First-principles data

Calculations on monoclinic GeSi5N8 [Pm] (-1.6% biaxial strain in the (001) plane) with GFN1-xTB (tight binding) yield a mean atomic volume of 11.4 Å3/atom.